First-principles data

Calculations on γ-C2S (Pnma) (-1.2% biaxial strain parallel to (010)) with rigid-ion Morse (force field) yield an elastic strain energy of 1.949 meV per atom and a half-trace of the in-plane stress tensor (compression negative) of -1.896 GPa.
Calculations on H2Na2OS (Pm) (ε = +1.6% along [001], all other strain components zero) with LDA yield an elastic strain energy of 0.319 meV per atom and a uniaxial tensile stress (negative in compression) of 0.609 GPa.
With PBE, we obtain for a freestanding sheet of ReSTe (constrained to the NbSTe lattice) (remark: doubtful) a work function of 3.47 eV.
With PBE+U, we obtain for SrNi2Bi2O8 (R-3) a V/N of 14.4 Å3/atom.
Calculations on tetrabromosilane (P21/c) (ε_biax = +1.5% in the (100) plane, all other strains zero) with HSE06@PBE yield a calculated Eg (direct) of 5.442 eV.
With r2SCAN+D3(BJ), we obtain for AlB3N2P2 (P3m1) (+1.2% biaxial strain parallel to (0001)) a lattice strain perpendicular to the (0001) planes of -0.103 %.
With optB88-vdW, we obtain for germanium(II) oxide (P4/nmm) a max. Γ phonon freq. (computed cell) of 444.8 cm-1.
Calculations on AlAsInSb (R3m) (constrained to the InGaAsSb lattice) with LDA yield a Voigt–Reuss–Hill shear modulus of 30.02 GPa, a Young's modulus (Voigt–Reuss–Hill average) of 77.08 GPa, an elastic constant C11 of 106.0 GPa, an elastic constant C12 of 39.34 GPa, an elastic constant C13 of 32.76 GPa and an elastic constant C33 of 112.6 GPa.